Computed values

Compound  Symmetry  Case  Method  E_surf [J/m2]
PbSnTe₂  P4/mmm  (110) surface plane  r²SCAN+rVV10  0.34
Mg4HgSe5  I-4m2  (001) surface  r²SCAN+rVV10  0.30